Simulation summary

HSE06 predicts that the (001) facet of orthorhombic ZnCu6Au5 [Immm] (17.7 Å thick) (remark: doubtful) has a near-Fermi-level density of states (DOS, window half-width ≈ 0.2 eV) of 0.258 states/eV per atom. PBEsol predicts that LiYCu2P2 [P-3m1] has a formation energy from the elements of -0.86 eV atom⁻¹. HSE06 predicts that the (110) facet of tetragonal V3P [I-4] (13.1 Å thick) has a calculated electronic band gap of 0.00 eV. PBEsol predicts that a Ti_Lu center in rhombohedral LuLiC2O6 [R-3] (1 out of 4) has a total spin moment per cell of 1 Bohr magnetons and a maximum site-projected spin moment of 0.772 Bohr magnetons. PBEsol predicts that a Cu_W center (12-fold site) in beta-wolfram (1 out of 32) has a near-Fermi-level density of states (DOS, window half-width ≈ 0.4 eV) of 0.472 states/eV per atom. PBEsol predicts that the (10-10) surface of Ag3ZnAl6 [P-3m1] (10.2 Å film) has a vacuum work function of 4.24 eV. WC predicts that the (11-20) facet of hexagonal AgCo3 [P-6m2] (6.4 Å thick) has a magnetization M of 1.29 Bohr magnetons per atom. vdW-DF gives monoclinic Mo2NbSe4Te2 [Cm] a near-Fermi-level density of states (DOS, window half-width ≈ 0.2 eV) of 0.524 states/eV per atom. r2SCAN predicts that an As_S center (site 1 of 2) in monoclinic AgAuS4 [P2/c] (1 out of 16) has a substitution energy E_sub of 0.58 eV. MACE-MPA-0 (machine-learned potential) predicts that monoclinic Al3In3ScN7 [Cm] has an arithmetic mean of the Voigt and Reuss shear moduli of 58.78 GPa, a VRH Young's modulus of 154.1 GPa, a max. Γ phonon freq. (computed cell) of 708.9 cm^-1, a Poisson's ratio (Hill) of 0.311, a polycrystalline longitudinal sound velocity of 6.479 km s⁻¹ and a transverse elastic wave velocity in the polycrystal of 3.393 km s⁻¹. HSE06 predicts that a (110) slab of CoRh (parent-cubic {100} orientation, with a thickness of about 9 Å) has a calculated electronic band gap of 0.00 eV. rVV10 gives a sheet of MnSn2O2Cl2 [C2/m] (1 layer) (remark: not the ground state) a VBM depth below vacuum of 4.80 eV.